DFT results

[DFT-PBEsol] cesium lead bromide in I4/mcm, #140, biaxially strained by -0.8% in the (110) plane (remark: without LO-TO splitting): highest optical phonon frequency at Γ = 159 cm-1
[vdW-DF2] BaCaMg in Imma, #74: V/N = 42.4 Å³/atom
[DFT-PBEsol] RuRh3Sn8 in P422, #89: ΔEf = -0.40 eV atom⁻¹
[LDA+U] calcium perrhenate in P-3m1, #164 (remark: doubtful: it relaxed to a cell whose proportions differ from the given one's by over 8%): me* = 1.70 mₑ
[PBEsol+D3(BJ)] La3AlO in Pm-3m, #221: V/N = 23.6 Å³/atom
[DFT (r2SCAN)] AlBAsSb in Pmm2, #25, biaxially strained by +1% in the (001) plane: softest optical mode frequency at q = 0 (negative if unstable) = 90.54 cm-1, κl,avg (300 K) = 46.53 W/(m K), Tr(κL)/3 at 300 K with zero isotopic mass variance = 48.66 W/(m K)
[PET-OMAD-S (machine-learned potential)] AgPtCu4 in F-43m, #216: V/N = 12.7 Å³/atom
[PBEsol+D3] GeO2 in Pna21: ΔEf = -1.62 eV atom⁻¹ [experiment: GeO2 (phase not stated): formation enthalpy = -580 kJ/mol, or -2.004 eV/atom (298 K)]
[MACE-MPA-0+D3(BJ) (machine-learned potential)] ordered MgSiPSb0.5As0.5 in P1, #1: V/N = 23.0 Å³/atom
[DFT (r2SCAN)] ordered CdSe0.5Te0.5 in I-42d, #122, under an applied pressure of 1.5 GPa (remark: without LO-TO splitting): highest optical phonon frequency at Γ = 189 cm-1
[hybrid DFT (HSE06)] Mn2CoZn in P4mm, +1.5% biaxial strain in the (100) plane: net magnetic moment μ = 2.63 μB/atom
[DFT (r2SCAN)] TaVW4Mo2 in P-4m2, #115: DOS within ~0.2 eV of EF = 0.396 states/eV per atom
[MACE-MPA-0 (machine-learned potential)] PtLi2In in P4/mmm: V/N = 16.1 Å³/atom
[HSE06+D3(BJ)] dehydroxylated pyrophyllite (Al2Si4O11), -1.5% axial strain in the [010] direction: calculated VBM–CBM gap = 6.18 eV
[SevenNet-l3i5 (machine-learned potential)] ordered CoAlSi0.75Ge0.25 in I4mm, #107: ΔEf = -0.48 eV atom⁻¹
[MACE-MPA-0 (machine-learned potential)] Ni2CuIn3 in Cmmm, #65: softest optical mode frequency at q = 0 (negative if unstable) = 60.89 cm-1
[DFT-PBEsol] MgZrN2 in R-3m, #166, biaxially strained by -3% in the (0001) plane: strain-induced change in total energy = 34.86 meV per atom, mean in-plane stress σ∥ (positive = tensile) = -17.06 GPa
[GFN1-xTB (tight binding)] ordered Sn0.25Si0.75 in P3m1, #156, biaxially strained by +1.5% in the (0001) plane: strain-induced change in total energy = 4.487 meV per atom, mean in-plane stress σ∥ (positive = tensile) = 1.999 GPa
[DFT-PBEsol] AgTlS2 in P-4m2: V/N = 24.9 Å³/atom
[DFT (r2SCAN)] SnSi2O6 in Ima2: mass density = 3.385 g/cm³, mean distance to the closest neighbouring atom = 1.648 Å, a = 9.378 Å, unit cell dimension b = 4.991 Å, cell length c = 11.36 Å, avg. distance from Si to its 4 NNs = 1.616 Å
[DFT-PBEsol] Mg3HfZr2Ir3In3 in Imm2, #44 (remark: doubtful): static εr = 36.3
[hybrid DFT (HSE06)] Zr2CO in P4/mmm, #123: ΔEf = -1.81 eV atom⁻¹
[DFT (r2SCAN)] AgCd2AlS4 in I-42m, #121: hole effective mass mh* harmonically averaged over directions = 1.339 mₑ
[DFT (r2SCAN)] RbScTe2 in P63/mmc: ΔEf = -1.48 eV atom⁻¹